Simulation summary

Formula	Space group	System	Method	Remark	Result
HfZr3O8	Amm2	+0.5% uniaxial strain along [100]	PBE	doubtful	hole effective mass mh* harmonically averaged over directions 1.593 m₀
Sc2SnHfO6	R-3	at 3 GPa	r2SCAN	-	hole effective mass mh* harmonically averaged over directions 1.592 m₀
Ge2BiAsTe5	P3m1	-	r2SCAN+rVV10	-	hole effective mass mh* harmonically averaged over directions 0.046 m₀
GeSi2N4	Imma	-1.6% biaxial strain in the (001) plane	PBEsol	doubtful	hole effective mass mh* harmonically averaged over directions 0.707 m₀
CsGaTe2	C2/c	-2% biaxial strain in the (010) plane	PBEsol	doubtful	hole effective mass mh* harmonically averaged over directions 0.769 m₀
NaAs	P2_12_12_1	at 4 GPa	TPSS	-	hole effective mass mh* harmonically averaged over directions 0.644 m₀
NaLaHf2O6	Amm2	-	LAK	-	hole effective mass mh* harmonically averaged over directions 1.473 m₀
WMo3S4Se4	P3m1	+1.8% shear strain between [11-20] and [1-100]	PBE+D3(BJ)	doubtful: the gap is so narrow that the bands may be inverted	hole effective mass mh* harmonically averaged over directions 1.182 m₀
Cs2MnSnTe4	Fddd	+1.2% uniaxial strain along [010]	PBE	-	hole effective mass mh* harmonically averaged over directions 0.374 m₀; largest atomic spin magnetic moment 4.187 μB; E_strain 0.141 meV per atom; uniaxial stress (tension positive) 0.106 GPa
Na3PAs2I2	Fmm2	-	PBE+D4	-	hole effective mass mh* harmonically averaged over directions 0.844 m₀
ScCu2AlO4	C2/m	+1% biaxial strain in the (001) plane	PBEsol	doubtful	hole effective mass mh* harmonically averaged over directions 5.023 m₀
Ga4Br7	R-3m	-	LDA	-	hole effective mass mh* harmonically averaged over directions 1.888 m₀